Calculations on the (100) facet of V3B4 [Immm, orthorhombic] (4.4 Å film) with r2SCAN yield a density of states within about 0.2 eV of the Fermi level of 0.519 states/eV per atom.